Simulation summary

Within WC, PdPtGeSi (Pm) (1 + 1 superlattice) is found to have a density of states within about 0.4 eV of the Fermi energy of 0.272 states/eV per atom.
MnFe<sub>2</sub>Ni (Pmmm) was studied in vdW-DF-cx, where its density of states within about 0.4 eV of the Fermi energy equals 1.242 states/eV per atom, its spin polarization near E<sub>F</sub> equals -2.22 % and its maximum local spin moment equals 2.775 Bohr magnetons.
W<sub>4</sub>GeSi<sub>7</sub> (Imm2) was studied in PBE, where its density of states within about 0.4 eV of the Fermi energy equals 0.140 states/eV per atom.
Within PBE+D3(BJ), vanadium diselenide (VSe<sub>2</sub>) (P-3m1) (remark: not the ground state) is found to have a density of states within about 0.4 eV of the Fermi energy of 0.637 states/eV per atom, a spin polarization near E<sub>F</sub> of 3.18 % and a maximum local spin moment of 0.445 Bohr magnetons.